Calculated properties

formula, case, method, remark, E_seg vs. substitutional solute in bulk CoSi2 (E_seg < 0: segregation favored) [eV]
B substituting for Si at the Σ9 (221)[1-10] symmetric tilt grain boundary in fluorite CoSi2, "substituting for Si 3.3 Å from the boundary plane, one solute atom per 1.27 nm²", r2SCAN meta-GGA, not checked against measurements, -0.73